Calculated properties

formula & space group & case & theory & formation energy [eV] \\
\hline
LaCoSi & #129 & neutral hydrogen in an interstitial position, 24 atoms per supercell, pure elements as reference & MACE-MPA-0 (machine-learned potential) & -1.01 \\